GaNiZr4 in No. 124 by MACE-MPA-0 (machine-learned potential) => K0 108 GPa
Co4Fe3Ge2 in No. 164 by PET-OMat-S (machine-learned potential) => K0 170 GPa
HgSSe2Zn2 in No. 119 by SevenNet-l3i5 (machine-learned potential) => K0 54 GPa
In2Al3P4Sb in R3m by PET-MAD-S 1.6 (machine-learned potential) => K0 66 GPa
SeZr in No. 63 by r²SCAN => K0 124 GPa
BNaO4Ti in No. 82 by GGA-PBEsol => K0 60 GPa
Cu2Mg4Y in No. 166 by SevenNet-0 (machine-learned potential) (remark: doubtful: it relaxed to a cell whose proportions differ from the given one's by over 8%) => K0 56 GPa
Hf5ZrFe2 in Cm by SevenNet-0 (machine-learned potential) => K0 97 GPa
Ta4TiNb4 in Fmmm by PET-MAD-S 1.6 (machine-learned potential) => K0 120 GPa
Cr2NiPd6 in No. 69 by PET-OMat-S (machine-learned potential) (remark: not the ground state) => K0 136 GPa
AgCo6Cu in No. 25 by EAM (force field) => K0 155 GPa
Cu2NiZn3 in No. 123 by GGA-PBEsol => K0 145 GPa